GaB2P3 (space group Cm, monoclinic), As at the P position (site 2 of 6), 1 in every 12 substituted / r2SCAN+D3(BJ) / energy of substitution: 0.55 eV
L12 Pt3In (space group Pm-3m), Sn substituting for Pt, 1 in 24 / r2SCAN meta-GGA (remark: doubtful) / energy of substitution: -0.50 eV